## LiCo2GaO4 (space group C2/m), at a pressure of 8 GPa
r²SCAN+SOC results
calculated bandgap: 0.00 eV

## Li2TaNbO6 (space group P4/m), at a pressure of 4 GPa
HSE06@PBE results
calculated bandgap: 3.96 eV

## HfZr6TiN8 (space group P2/m), under uniaxial strain of +3% in the [010] direction, other dimensions fixed
GGA-PBE results
calculated bandgap: 0.00 eV

## YFe3AlSi (space group P63/mmc), in the unit cell of YRu3AlSi
GGA-PBE results
mean density of states in a window of roughly ±0.4 eV centred on EF: 1.031 states/eV per atom
spin polarisation near the Fermi level: -47.34 %
maximum spin magnetic moment on a single atom: 1.840 μB

## Li4NbO4 (space group I4/m)
r²SCAN+rVV10 results
mean density of states in a window of roughly ±0.2 eV centred on EF: 0.029 states/eV per atom

## nitratine (NaNO3), under biaxial strain of +0.75% in the (0001) plane
PBE+D3(BJ) results
calculated direct band gap: 3.084 eV

## Ga5P2As2Sb (space group I-4m2)
PET-OMAD-S (machine-learned potential) results
bulk modulus: 65 GPa

## GaN (space group P63/mmc), at a pressure of 3 GPa
HSE06@PBE results
calculated bandgap: 2.29 eV
experimental value: GaN (P63mc) at ambient pressure: band gap = 3.42 eV (direct)

## Sr2ZrTiO6 (space group I4/m)
GGA-PBEsol results
atomic volume: 12.7 Å^3/atom

## wurtzite BN, uniaxial strain ε = +3% along [0001]
DFT-LDA results
effective mass of electrons: 0.42 m_0

## Na3LiBrCl3 (space group Ima2)
GGA-PBE results
atomic volume: 29.1 Å^3/atom

## Ga3PAs2 (space group P3m1)
WC results
atomic volume: 22.2 Å^3/atom